Task: estimate the DD-PBE0 on HSE06 geometries result for Al on Si's site next to F on O's site in alpha-quartz SiO2 (P3221) (charge -1, spin 1/2, about C1 symmetry, nucleus: O with 1 Si at 1.58 Å and 1 Al at 1.73 Å, 3.31 Å from the atom with the most spin) (remark: this charge is never the stable one).
Answer: ¹⁷O isotropic hyperfine coupling constant -41.7 MHz, uniaxial hyperfine constant b of the oxygen-17 nucleus (A∥ = a + 2b) -2.83 MHz, ¹⁷O quadrupolar coupling constant CQ -4.16 MHz and atomic spin population (Voronoi partitioning) 0.040 electrons